We ran r2SCAN+rVV10 on the reaction HfCp(NMe2)3 → C11H22HfN3* + H* (by C-H scission; HfCp(NMe2)3 = (cyclopentadienyl)tris(dimethylamido)hafnium) at a full inhibitor layer of 1,3-dimethylimidazol-2-ylidene (bound by IMe → C5H7N2* + ½ H2; 3.4 per nm²) on bare Cu(111) (1.48 nm² cell) (remark: the inhibitors move aside, over an unknown barrier) and found that its Bader atomic charge of the Cu atom taking part in the reaction, at the transition state is -0.03 e, its Bader atomic charge of the C atom taking part in the reaction, at the transition state is 0.41 e and its Bader atomic charge of the H atom taking part in the reaction, at the transition state is -0.24 e.